Calculated properties

Formula, Space group, Method, Remark, Formation energy from the elements [eV atom⁻¹]
orthorhombic Mn2PdAu3, "Cmmm, No. 65", DFT-r2SCAN, doubtful: it includes the strain energy of another functional's geometry, -0.31
tetragonal CrRuFe2, "P4/mmm, No. 123", DFT-PBEsol, doubtful, 0.06